zinc-blende GaAs, (110)-oriented surface, 16.3 Å thick layer by DFT-PBEsol (remark: doubtful: it includes the strain energy of another functional's geometry) => surface formation energy 0.7 J m-2 [experimental value: surface energy 0.86 J/m² (zinc-blende, (110) face)]